Simulation summary

Crystal, Symmetry, Case, Theory, Energy relative to the unstrained cell [meV/atom], "Mean in-plane stress, positive in tension [GPa]"
Sn2Co2MgS2, "C2/m, no. 12", "(001) biaxial strain, ε∥ = -4.5%, ε⊥ = 0", PET-OMat-S (machine-learned potential), 37.08, -8.617
ordered Si0.5Ge0.5, "P-6m2, no. 187", ε_biax = +0.8% in the (10-10) plane, CHGNet 0.3.0 (machine-learned potential), 0.692, 0.594